Calculated properties

According to HSE06@PBE, Ge2CO2 [#119] ((001) in-plane biaxial strain of -2.4%, no out-of-plane cell relaxation) has a computed smallest direct gap of 2.909 eV.